Simulation summary

trigonal Al3N2As (P3m1, No. 156), neutral aluminum self-interstitial, 48-atom supercell, referenced to the pure elements / r2SCAN+SOC (remark: doubtful: it includes the strain energy of another functional's geometry) / defect formation energy 2.87 eV
tetragonal Au3Ag2 (P4/m, No. 83) / PET-OMAD-S (machine-learned potential) / volume 16.8 Å³/atom
Co6NiAgCu4 (Cm) / MACE-MPA-0 (machine-learned potential) / transverse speed of sound in a polycrystal 2.776 km/s / elastic Debye temperature 404.1 K
rocksalt magnesium selenide (Fm-3m, No. 225), magnesium-site tin, 1 out of 27 / r2SCAN+rVV10 / substitution energy 2.62 eV
tetragonal La2GeMoO8 (I-4, No. 82), neutral vacancy on the oxygen sublattice (next to 1 Ge), 24-atom supercell, referenced to the pure elements / DFT-PBEsol / defect formation energy 3.90 eV
hexagonal Mg2Ga (0001) (P6_3/mmc, No. 194), slab thickness = 21.6 Å / DFT-r2SCAN / density of states within about 0.2 eV of the Fermi level 0.340 states/eV per atom
CrB-type manganese monoboride, manganese-site iron, 1 out of 12 / PBEsol+DMFT / largest lasting moment of a d shell in the paramagnet 1.382 μB / largest instantaneous moment of a d shell 2.292 μB
orthorhombic Au6Sn2Bi3Sb (Amm2, No. 38) / PET-OMAD-S (machine-learned potential) / energy of formation -0.01 eV/atom
trigonal Co7Ge3Si (P3m1, No. 156), cobalt-site iron (next to 6 Co, 2 Ge and 3 Si), 1 out of 21 / r2SCAN+rVV10 (remark: doubtful: it includes the strain energy of another functional's geometry) / substitution energy 0.05 eV
cubic CoCuAl2 (Fm-3m, No. 225) / DFT-PBEsol / bulk modulus 161 GPa
In2AlPAs2 (P3m1), Ge substituting for As (site 3 of 4), 1 in 16 / MS-B86bl (remark: doubtful: the moment doesn't fit the electron count, so bands are partly filled on this k-mesh) / net spin moment of the cell 0.557 μB / largest spin moment on one atom 0.113 μB
tetragonal Pt7AlGe2 (100) (I4/mmm, No. 139), slab thickness = 6.0 Å / N12 / work function 4.71 eV